Calculated properties

formula; symmetry; case; method; computed smallest direct gap [eV]
In2PbCl2Br2; #12; +2.4% biaxial strain in (001), no Poisson relaxation; rVV10; 1.920